Computed values

Crystal; Symmetry; Theory; Average electron effective mass [m_0]
ZnInAlSeTe3; P1; r²SCAN; 0.39
CaIn2I4; C2/m; r²SCAN; 0.89
CsRbTeSe; P3m1; HSE06; 0.34
Mg2Sc2S3Te2; P-3m1; LDA; 1.57